Computed values

r²SCAN gives AlBa3N3 in No. 176 (remark: without LO-TO splitting) a top zone-centre optical mode of 700 cm-1.

PET-OMat-S (machine-learned potential) predicts that LaSc2Si3 in No. 123 (remark: without LO-TO splitting) has a top zone-centre optical mode of 261 cm-1.